{"compound": "gaseous FeS⁻", "system": "sextet, anion of: iron monosulfide", "method": "ωB97X-D3(BJ)", "remark": "a ground state's spin is unsure", "zero-point energy [eV]": 0.030, "vibrational frequency (harmonic) [cm^-1]": 478}
{"compound": "gaseous Ru(C6H6)(dmbd)", "system": "dmbd: 2,3-dimethylbutadiene", "method": "PBE0-D3(BJ)", "μ [D]": 1.78, "HOMO energy, E_HOMO [eV]": -5.32, "calculated HOMO/LUMO gap, ΔEH-L [eV]": 5.04, "E_ZPVE [kJ mol⁻¹]": 647.3, "entropy at 298 K and standard pressure [J/(mol K)]": 455, "harmonic frequency of the strongest IR band [cm^-1]": 3038}